Simulation summary

formula, space group, method, result
Al2CO, Pna21, r2SCAN, calculated band gap 3.34 eV
Th2Rh9B6, P6/mmm, r2SCAN, net magnetization 0.00 μB per atom